First-principles data

compound  symmetry  case  theory  remark  result  experiment
La4GePTe2  P2/m  -  PBEsol  -  volume 30.4 Å³/atom  -
HgSnAs2  Cm  -  WC  doubtful  density of states within about 0.4 eV of the Fermi level 0.195 states/eV per atom  -
TlRhS2  R3m  -  PBEsol  -  bulk modulus 70 GPa  -
HfMo7  P4/mmm  -  MACE-MPA-0 (machine-learned potential)  -  shear modulus (Hill average) 105.5 GPa; Young's modulus (Hill average) 282.4 GPa; elastic constant C11 426.5 GPa; elastic constant C12 260.9 GPa; elastic constant C13 189.2 GPa; elastic constant C33 481.8 GPa  -
NbWAl10  P312  -  r2SCAN  -  volume 15.5 Å³/atom  -
YOCl  Pmmn  -  MN15  -  calculated smallest direct gap 7.893 eV  -
Cu2PbSe2Te  Imm2  -  HSE06  -  density of states within about 0.2 eV of the Fermi level 0.267 states/eV per atom  -
SrO2  Pnma  +1.5% (010) biaxial strain  HSE06+BSE  -  binding energy of the lowest direct exciton 2.767 eV  -
LaFeO3  R-3c  ↑↑↓↓ spin order  SOGGA  -  net magnetic moment 0.00 μB/atom  LaFeO3 (orthorhombic perovskite, Pnma): saturation moment per atom 0.0088 μB (single crystal, in a saturating field, weak ferromagnetic moment of canted antiferromagnet, bulk)
Cd3Se2Te  P31m  -  LDA  -  calculated band gap 0.27 eV  -
ScAgTiSe4  Imma  -  PET-OMat-S (machine-learned potential)  without LO-TO splitting  highest zone-center phonon frequency 278 cm-1  -
Ti4AlC2N3  R3m  -  PBEsol  -  density of states within about 0.2 eV of the Fermi level 0.298 states/eV per atom  -
Al3B3N3SbP2  P31m  -0.75% (0001) biaxial strain  GW (G₀W₀@HSE06)  -  onset of strong absorption (10 per μm) 3.682 eV; reflectance at 589 nm 22.99 %; refractive index at 589 nm 2.841; extinction coefficient at 589 nm 0.062; refractive index at 193 nm 2.620; extinction coefficient at 193 nm 1.851  -
Pd3Cu7  C2/m  ε_[001] = +2.4%, uniaxial  r2SCAN  -  volume 12.7 Å³/atom  -
SrReTeO6  P312  -  PBEsol  -  density 6.249 g/cm³; mean distance to the nearest neighbour 2.020 Å; lattice constant a 5.422 Å; lattice constant c 5.192 Å; mean distance from the Re site to its 6 nearest neighbours 1.935 Å  -
Sc5Fe4Ga  P4/mmm  -  PBEsol  -  formation energy -0.19 eV/atom  -